{"compound": "cyclo-C(CH₃)CH₂CH₂CHCHCH adsorption structure on Mo(110)", "method": "RPBE//rev-vdW-DF2", "remark": "the same calculation in rev-vdW-DF2 missed its lab check", "energy of adsorption (negative = exothermic) [eV]": -0.74, "formation energy relative to CH₄(g) and H₂(g) [eV]": 7.13}
{"compound": "CH₂C(O)CHC(CH₂)O* → CH₂C(O)CHC(CH)O* + H* on Pt(111)", "method": "harmonic transition-state theory on RPBE//rev-vdW-DF2", "decadic logarithm of the forward rate coefficient in s⁻¹ at 200 °C": 7.5, "decadic logarithm of the forward rate coefficient in s⁻¹ at 300 °C": 8.6, "decadic logarithm of the forward rate coefficient in s⁻¹ at 400 °C": 9.4, "log10 of the reverse rate coefficient in s⁻¹ per surface site at 300 °C, for unit coverages of the reacting species": 6.7}
{"compound": "Si", "space_group": "Fd-3m", "system": "(311) surface, 18.0 Å slab, relaxed in the 1×1 cell, cut between atomic planes 0.41 Å apart, for the Si atom 0.76 Å below the outermost atom", "method": "r2SCAN", "atomic displacement along the outward surface normal from the bulk-truncated position [angstrom]": 0.10, "in-plane shift Δr∥ from the bulk lattice site [angstrom]": 0.21, "net Bader charge [e]": -0.02, "closest Si–Si separation [angstrom]": 2.365}
{"compound": "chlorinated monoclinic HfO2(-111), with 2.3 terminal Cl and 6.9 bridging Cl per nm²", "system": "recoil ejection of Cl from the surface, kick along the outward normal to the Cl atom, which has 2 Cl-Hf bonds to the surface and lies 0.69 Å below the highest atom, 1.31 nm² cell at 0 K", "method": "r2SCAN+rVV10 on r2SCAN geometries", "remark": "not checked against measurements", "unrelaxed binding energy of Cl (cost of removal as a neutral atom, all atoms fixed) [eV]": 5.54}